Calculated properties

bare W(110) surface, ordered monolayer of the carboxylic acid C13H26O2 (R-COOH → RCOO* + ½ H2, R = dodecyl), 4.04 molecules per nm², 2 per cell by rev-vdW-DF2 (remark: this kind of calculation missed its lab check) => monolayer thickness (from the uncoated surface's top atom to the molecules', not counting H) 13.9 Å
bare Cu(111) surface, ordered monolayer of the thiol C8H18S (R-SH → RS* + ½ H2, R = octyl), 4.55 molecules per nm², 1 per cell by rev-vdW-DF2 (remark: this kind of calculation missed its lab check; without the metal adatoms that real thiolates bind) => monolayer thickness (from the uncoated surface's top atom to the molecules', not counting H) 10.2 Å
bare Ru(0001) surface, ordered monolayer of the carboxylic acid C13H10O2 (R-COOH → RCOO* + ½ H2, R = biphenyl-4-yl), 4.54 molecules per nm², 2 per cell by rev-vdW-DF2 (remark: this kind of calculation missed its lab check) => monolayer thickness (from the uncoated surface's top atom to the molecules', not counting H) 11.3 Å
hydroxylated α-Al2O3(0001) (15.3 bridging OH/nm²), ordered monolayer of the silanetriol C8H20O3Si (O-H* + R-Si(OH)3 → O-Si(OH)2R* + H2O, R = octyl), 5.11 molecules per nm², 1 per cell by rev-vdW-DF2 (remark: this kind of calculation missed its lab check; the silanes aren't cross-linked) => monolayer thickness (from the uncoated surface's top atom to the molecules', not counting H) 12.3 Å
bare Mo(110) surface, ordered monolayer of the alcohol C18H38O (R-OH → RO* + ½ H2, R = octadecyl), 4.77 molecules per nm², 1 per cell by rev-vdW-DF2 (remark: this kind of calculation missed its lab check) => monolayer thickness (from the uncoated surface's top atom to the molecules', not counting H) 20.7 Å
TiO2(101) (anatase, clean surface), ordered monolayer of the amine C18H39N (R-NH2 → RNH2*, R = octadecyl), 5.17 molecules per nm², 2 per cell by rev-vdW-DF2 (remark: this kind of calculation missed its lab check) => monolayer thickness (from the uncoated surface's top atom to the molecules', not counting H) 22.0 Å
bare Cu2O(111), ordered monolayer of the amine C8H19N (R-NH2 → RNH2*, R = octyl), 4.84 molecules per nm², 3 per cell by rev-vdW-DF2 (remark: this kind of calculation missed its lab check; a non-stoichiometric surface may be more stable; not every molecule is bonded to the surface; includes a rearrangement of the surface) => monolayer thickness (from the uncoated surface's top atom to the molecules', not counting H) 10.0 Å